Formula; Symmetry; System; Theory; Remark; Result
TaMo2ReS8; Pmm2; -1.5% biaxial strain in the (010) plane, other dimensions held; rev-vdW-DF2; -; "DOS within ~0.4 eV of E_F 0.429 states/eV per atom; E_strain 6.639 meV per atom; average of the two in-plane principal stresses (tension taken as positive) -3.612 GPa"
monoclinic CSi11; C2, No. 5; -; r2SCAN meta-GGA; -; formation energy 0.08 eV atom⁻¹
rhombohedral BAlAsSb; R3m, No. 160; -; rSCAN; -; hole effective mass m_h* harmonically averaged over directions 0.219 m_0
rhombohedral GeSi3C6; R3m, No. 160; at a pressure of 2 GPa; r2SCAN meta-GGA; doubtful; DOS within ~0.2 eV of E_F 0.162 states/eV per atom
monoclinic Ge4S5TeSe2; Cm, No. 8; -; PET-OMat-S (machine-learned potential); -; lowest ω_opt(Γ) (< 0 if imaginary) 40.63 cm^-1
TaMoSeTe3; -; atomically thin sheet, uniaxially strained in-plane by +0.5%, normal to a shortest lattice vector; r2SCAN meta-GGA; -; computed band-gap energy 0.00 eV
orthorhombic LiCaN; Pnma, No. 62; (001) plane strained biaxially by +2%; vdW-DF; -; cell volume per atom 15.3 Å³ per atom
monoclinic Sc2Sb2SeTe5; Pm, No. 6; -; DFT (PBE); -; hole effective mass m_h* harmonically averaged over directions 0.506 m_0
orthorhombic CsO; Immm, No. 71; -; DFT (PBE); -; m_e* 0.58 m_0
tetragonal BaTiO3; -; biaxially strained by +2% in the (001) plane, cell otherwise fixed; rigid-ion Morse (force field); doubtful; "E_strain 10.70 meV per atom; average of the two in-plane principal stresses (tension taken as positive) 6.327 GPa"
cubic Mg4GeSiO8; F-43m, No. 216; -; r2SCAN meta-GGA; -; "elastic constant C44 130.5 GPa; Poisson's ratio ν_H in the Hill approximation 0.236; longitudinal acoustic velocity (polycrystalline average) 9.233 km/s; v_t (polycrystal) 5.427 km/s; Debye temperature Θ_D from the average sound velocity 839.9 K"
orthorhombic K2AgSbS4; Fddd, No. 70; -; r2SCAN meta-GGA; -; computed band-gap energy 1.94 eV